At the r2SCAN+rVV10 level, the Bi(Te) defect in monoclinic As2Te3 (4i Wyckoff site, 3 As neighbours, mean distance 2.80 Å) (remark: this charge state isn't settled) shows a net atomic charge of Bi from Bader analysis, defect charge state +1 of 0.53 e and a net atomic charge of Bi from Bader analysis, defect charge state -1 of 0.42 e.

According to r2SCAN+rVV10, the Bi(Mo) defect in 2H-MoTe2 has a net atomic charge of Bi from Bader analysis, defect charge state -2 of 0.69 e.

At the DFT-r2SCAN level, the Bi(Dy) defect in Dy2O3 (Ia-3, #206) (Wyckoff 8a site, 6-fold coordinated by O, mean neighbour distance 2.28 Å) shows a net atomic charge of Bi from Bader analysis, defect charge state +2 of 2.52 e, a net atomic charge of Bi from Bader analysis, defect charge state 0 of 1.89 e and a net atomic charge of Bi from Bader analysis, defect charge state -2 of 0.73 e.

At the r2SCAN+rVV10 level, Bi on S's site in 3R-MoS2 (R3m) (on the 3a site with 3 Mo neighbours at a mean 2.40 Å) shows a net atomic charge of Bi from Bader analysis, defect charge state 0 of 0.48 e and a net atomic charge of Bi from Bader analysis, defect charge state -1 of 0.35 e.

According to DFT-r2SCAN, Bi on Al's site in MgAl2O4 spinel (Fd-3m) has a net atomic charge of Bi from Bader analysis, defect charge state +2 of 2.63 e, a net atomic charge of Bi from Bader analysis, defect charge state +1 of 2.17 e, a net atomic charge of Bi from Bader analysis, defect charge state 0 of 1.87 e, a net atomic charge of Bi from Bader analysis, defect charge state -1 of 1.27 e, a net atomic charge of Bi from Bader analysis, defect charge state -2 of 0.60 e and a net atomic charge of Bi from Bader analysis, defect charge state -3 of -0.01 e.